First-principles data

BaPdGe2 (R-3m), neutral germanium monovacancy (V_Ge), 52-atom supercell, referenced to the pure elements
functional: r2SCAN+SOC
remark: doubtful: it includes the strain energy of another functional's geometry
defect formation energy: 1.2 eV

FeBi2F8 (C2/m), (100) surface, 9.3 Å film
functional: GGA-PBEsol
WF: 3.1 eV

Sn2Si6C7Ge (Cm), arsenic atom occupying a carbon lattice site (As_C) (site 2 of 7), site fraction 1/14
functional: MS-PBEl
DOS near EF (about ±0.4 eV): 0.108 states/eV per atom

baddeleyite-type HfO2, (100) surface plane, film thickness 5.0 Å
functional: LDA
conduction band minimum below the vacuum level: 4.1 eV
experimental value: HfO2 (phase not stated): electron affinity = 2.5 eV